Computed values

- TaNiCu (space group No. 187): DFT-r2SCAN imaginary part of the interband dielectric function at 0.5 eV 35, imaginary part of the interband dielectric function at 0.75 eV 18, imaginary part of the interband dielectric function at 1 eV 17, imaginary part of the interband dielectric function at 1.25 eV 23, imaginary part of the interband dielectric function at 1.5 eV 24, imaginary part of the interband dielectric function at 2 eV 31
- ordered Ta1.5Nb0.5Ru (space group No. 65): DFT-r2SCAN imaginary part of the interband dielectric function at 3 eV 22, imaginary part of the interband dielectric function at 5 eV 17
- CaYRhGe2 (space group No. 12): DFT-r2SCAN imaginary part of the interband dielectric function at 3 eV 11, imaginary part of the interband dielectric function at 5 eV 8.2
- BaMg6Zn6 (space group No. 71): DFT-r2SCAN imaginary part of the interband dielectric function at 3 eV 7.0, imaginary part of the interband dielectric function at 5 eV 2.3
- LaNi5Si2 (space group Immm): DFT-r2SCAN imaginary part of the interband dielectric function at 0.5 eV 79, imaginary part of the interband dielectric function at 0.75 eV 54, imaginary part of the interband dielectric function at 1 eV 43, imaginary part of the interband dielectric function at 1.25 eV 35, imaginary part of the interband dielectric function at 1.5 eV 28, imaginary part of the interband dielectric function at 2 eV 17
- Mg3Cu2Ga9 (space group No. 71): DFT-r2SCAN imaginary part of the interband dielectric function at 3 eV 18, imaginary part of the interband dielectric function at 5 eV 4.3
- TlInBi (space group No. 187): r2SCAN+rVV10 imaginary part of the interband dielectric function at 3 eV 14, imaginary part of the interband dielectric function at 5 eV 3.1
- CaAu2ZnAl (space group No. 119): DFT-r2SCAN imaginary part of the interband dielectric function at 3 eV 4.5, imaginary part of the interband dielectric function at 5 eV 5.6
- Mg2Ru2As (space group No. 127): DFT-r2SCAN imaginary part of the interband dielectric function at 3 eV 15, imaginary part of the interband dielectric function at 5 eV 7.7
- TiNiIrZn (space group No. 216): DFT-r2SCAN imaginary part of the interband dielectric function at 0.5 eV 54, imaginary part of the interband dielectric function at 0.75 eV 40, imaginary part of the interband dielectric function at 1 eV 20, imaginary part of the interband dielectric function at 1.25 eV 21, imaginary part of the interband dielectric function at 1.5 eV 21, imaginary part of the interband dielectric function at 2 eV 18
- Sr2ZrRh4Sb3 (space group No. 115): DFT-r2SCAN imaginary part of the interband dielectric function at 3 eV 11, imaginary part of the interband dielectric function at 5 eV 6.5
- La2Cu4GaSn3 (space group No. 115): DFT-r2SCAN imaginary part of the interband dielectric function at 3 eV 13, imaginary part of the interband dielectric function at 5 eV 8.5
- NiIr2Sn4 (space group R-3m): DFT-r2SCAN imaginary part of the interband dielectric function at 3 eV 13, imaginary part of the interband dielectric function at 5 eV 9.4
- NiSnTe (space group Pca21): DFT-r2SCAN imaginary part of the interband dielectric function at 3 eV 20, imaginary part of the interband dielectric function at 5 eV 7.2
- Ca4Au3In (space group Pmmm): DFT-r2SCAN imaginary part of the interband dielectric function at 3 eV 6.3, imaginary part of the interband dielectric function at 5 eV 4.5
- FeCo6Zn (space group No. 187): DFT-r2SCAN imaginary part of the interband dielectric function at 3 eV 13, imaginary part of the interband dielectric function at 5 eV 5.0
- Y5Ru4Pd (space group P4/mmm): DFT-r2SCAN imaginary part of the interband dielectric function at 3 eV 11, imaginary part of the interband dielectric function at 5 eV 9.5
- BaAuSn (space group No. 44): DFT-r2SCAN imaginary part of the interband dielectric function at 3 eV 12, imaginary part of the interband dielectric function at 5 eV 5.2
- Pd3In2P (space group Cmcm): DFT-r2SCAN imaginary part of the interband dielectric function at 0.5 eV 64, imaginary part of the interband dielectric function at 0.75 eV 34, imaginary part of the interband dielectric function at 1 eV 26, imaginary part of the interband dielectric function at 1.25 eV 23, imaginary part of the interband dielectric function at 1.5 eV 20, imaginary part of the interband dielectric function at 2 eV 18
- La3Ag3Au2 (space group No. 189): DFT-r2SCAN imaginary part of the interband dielectric function at 0.5 eV 95, imaginary part of the interband dielectric function at 0.75 eV 44, imaginary part of the interband dielectric function at 1 eV 30, imaginary part of the interband dielectric function at 1.25 eV 18, imaginary part of the interband dielectric function at 1.5 eV 17, imaginary part of the interband dielectric function at 2 eV 13
- MgAg3Zn3 (space group P63/m): DFT-r2SCAN imaginary part of the interband dielectric function at 3 eV 13, imaginary part of the interband dielectric function at 5 eV 2.8
- Sr2Mg3In (space group No. 166): DFT-r2SCAN imaginary part of the interband dielectric function at 0.5 eV 83, imaginary part of the interband dielectric function at 0.75 eV 55, imaginary part of the interband dielectric function at 1 eV 32, imaginary part of the interband dielectric function at 1.25 eV 19, imaginary part of the interband dielectric function at 1.5 eV 15, imaginary part of the interband dielectric function at 2 eV 10
- Sr2Rh3PtBi4 (space group No. 115): r2SCAN+rVV10 imaginary part of the interband dielectric function at 3 eV 7.1, imaginary part of the interband dielectric function at 5 eV 8.1
- HoAu3 (space group No. 59): DFT-r2SCAN imaginary part of the interband dielectric function at 0.5 eV 68, imaginary part of the interband dielectric function at 0.75 eV 72, imaginary part of the interband dielectric function at 1 eV 41, imaginary part of the interband dielectric function at 1.25 eV 25, imaginary part of the interband dielectric function at 1.5 eV 18, imaginary part of the interband dielectric function at 2 eV 15